| formula | symmetry | theory | result |
|---|---|---|---|
| CeBi₃Se₆ | P2₁/m, monoclinic | r2SCAN+rVV10 | D$_{calc}$ 7.47 g/cc; E$_{coh}$ 3.66 eV/atom |
| Ba$_3$NiO$_5$ | I4/mcm | DFT (r2SCAN) | D$_{calc}$ 5.97 g/cc; signed distance to the hull of all other phases (positive above) 73 meV/atom; E$_{coh}$ 5.02 eV/atom; DOS(E$_F$) 0.38 per eV per atom |